{"formula": "Ca5Ni4V6O24", "sg": "I4_122", "xc": "r²SCAN+U+rVV10", "shear modulus [GPa]": 57, "Young's modulus [GPa]": 146}